DFT results

- AcBr2F in R3m, no. 160: r²SCAN+rVV10 distance to the next valence band 0.25 eV
- CeBi2NpO8 in P-1, no. 2: r2SCAN nearest neighbours (Np–O) 1.94 Å, nearest neighbours (Bi–O) 2.24 Å, nearest neighbours (Ce–O) 2.27 Å
- NaCuIn2S4 in I-4, no. 82: r2SCAN nearest neighbours (Cu–S) 2.34 Å, nearest neighbours (In–S) 2.48 Å, nearest neighbours (Na–S) 2.66 Å
- PrHf3F15 in R3m, no. 160: HSE06 (remark: 4f levels left out) computed band gap 9.2 eV
- NbZn7 in Fm-3m: r2SCAN colour CIELAB (L*) 73, colour CIELAB (a*) 1, colour CIELAB (b*) -7, colour CIELAB (C*) 7
- Si2C2H3Cl5 in P-1, no. 2: r²SCAN+rVV10 elastic constant (C45) -1.8 GPa, elastic constant (C46) -2.5 GPa, elastic constant (C56) -1.6 GPa
- BaNiSi in Cmce: r2SCAN permittivity at 633 nm (ε1) -1.1, permittivity at 633 nm (ε2) 11
- Na8Sb2Po in Immm, no. 71: r²SCAN+rVV10 shifted to the HSE06 gap refractive index at long wavelengths 2.73, electronic permittivity 7.46, refractive index at 589 nm 3.21, birefringence at long wavelengths 0.108, birefringence at 589 nm 0.077, onset of direct absorption at 1 per μm 1.05 eV
- NaAgMnBr6 in P312, no. 149: r²SCAN+U+rVV10 electron mass (in the ab plane) 3.4 m_e, electron mass (along c) 13 m_e
- YBiO4 in C2/c, no. 15: r²SCAN shifted to the HSE06 gap refractive index at 589 nm (along b) 2.33, refractive index at 589 nm (at 54° from a) 2.35, refractive index at 589 nm (at 13° from c) 2.45
- La2TiPd3Ge4 in P-4m2: r2SCAN colour CIELAB (L*) 77, colour CIELAB (a*) 1, colour CIELAB (b*) 5, colour CIELAB (C*) 5
- Ba2ZnSnS5 in Cmc21: r²SCAN+rVV10 volume 25 Å³ per atom